tetragonal SrVCoP2 in I-4m2, (100) surface, 5.7 Å slab by GGA-PBEsol → average nearest-neighbor distance 2.398 Å, slab thickness between the outermost nuclei 4.362 Å, minimum nearest-neighbour distance 2.145 Å
Ca3Pd, (010) film, about 10 Å thick, with Ba for the outermost Ca by GGA-PBEsol → average nearest-neighbor distance 2.935 Å, geometric thickness (center to center of the outermost atoms) 8.842 Å, nearest-neighbour distance from a substitution site to the rest of the slab 3.056 Å
tetragonal SrCaSi4 in I-4m2, (100) surface, 6.5 Å slab by r²SCAN → average nearest-neighbor distance 2.572 Å, slab thickness between the outermost nuclei 4.399 Å, minimum nearest-neighbour distance 2.307 Å
monoclinic Sr2SnS3 in C2/c, (001) surface, 11.9 Å slab by HSE06 → average nearest-neighbor distance 2.728 Å, slab thickness between the outermost nuclei 10.50 Å, minimum nearest-neighbour distance 2.566 Å
monoclinic Ru3Pt2Ag in Cm, (010) surface, 4.1 Å slab by r²SCAN → average nearest-neighbor distance 2.545 Å, slab thickness between the outermost nuclei 2.895 Å, minimum nearest-neighbour distance 2.320 Å
orthorhombic Sr2GdO4 in Pbam, (010) surface, 5.0 Å slab by GGA-PBEsol → average nearest-neighbor distance 2.258 Å, slab thickness between the outermost nuclei 3.709 Å, minimum nearest-neighbour distance 2.175 Å
Nb2GaC MAX phase, (11-20) surface, 6.2 Å slab by r²SCAN → average nearest-neighbor distance 2.226 Å, slab thickness between the outermost nuclei 4.628 Å, minimum nearest-neighbour distance 2.054 Å
Co3Ni in Pm-3m, (111) surface, 10.0 Å film by GGA-PBEsol → average nearest-neighbor distance 2.411 Å, slab thickness between the outermost nuclei 7.971 Å, minimum nearest-neighbour distance 2.395 Å